Task: estimate the G₀W₀@r2SCAN result for CaTi2SnO6 in Amm2.
Answer: calculated excess of the least direct gap over the band gap by G0W0, before the exciton 0.00 eV

Task: estimate the r2SCAN+U result for FeLi2KO3 in Cmcm.
Answer: net moment 0.0 μB per atom

Task: estimate the r2SCAN result for a (11-22)-oriented Mn3Hf2Ge surface in P63/mmc.
Answer: surface energy 2.0 J/m²

Q: What does r2SCAN give for SnSc3 in P63/mmc?
A: The volume is 23 Å³ per atom.

Q: What does r2SCAN give for Zr5K4O12 in P-3m1?
A: The bulk modulus is 139 GPa.

Task: estimate the r2SCAN result for Au2HgSiSe2S2 in C2.
Answer: density 7.32 g/cm³, energy above competing phases 139 meV/atom and cohesive energy 3.11 eV/atom

Task: estimate the r2SCAN result for SnTi3C in Cmcm.
Answer: energy of formation -0.7 eV per atom

Q: What does r2SCAN give for C15b Ni4MgLa?
A: The shear modulus is 48 GPa and the Young's modulus is 127 GPa.

Task: estimate the diffusion Monte Carlo on cohesion (with LDA's fixed nodes) result for Y3NTe3 in P21/c.
Answer: cohesive energy by diffusion Monte Carlo 5.42 eV per atom

Q: What does r2SCAN+rVV10 give for ZnCd2Hg2Te5 in C2?
A: The density is 6.65 g/cm³, the energy above competing phases is 5 meV/atom and the cohesive energy is 2.21 eV/atom.

Task: estimate the AFQMC on cohesion (with the RPA's size correction) result for SrBa2TeO6 in R-3.
Answer: cohesive energy by AFQMC 5.03 eV per atom and share of the cohesive energy that comes from correlation 43 %

Task: estimate the r2SCAN result for the (112) surface of Sm2Ru5Ga9 in I4/mmm.
Answer: surface energy 1.5 J/m²